Simulation summary

| crystal | symmetry | system | method | remark | result |
|---|---|---|---|---|---|
| Hg3Zn4Se2Te5 | Cm | Ga substituting for Zn (site 4 of 4), 1 in 12 | DFT-LDA | - | theoretical energy separation between the highest filled and lowest empty states 0.000 eV |
| Ge5SiN8 | Pm | neutral N vacancy (site 3 of 8), 28-atom cell, from the pure elements | DFT-LDA | doubtful: it includes the strain energy of another functional's geometry | formation energy E_f 3.15 eV |
| FeCr2S4 | I41/amd | Ti substituting for Cr, 1 in 8 | PET-OMat-S (machine-learned potential) | - | energy of substitution -1.59 eV |
| YAgF4 | R-3m | neutral Ag vacancy, 24-atom cell | GGA-PBE | - | net spin magnetisation per cell 1 μ_B; maximum local spin moment 0.226 μ_B |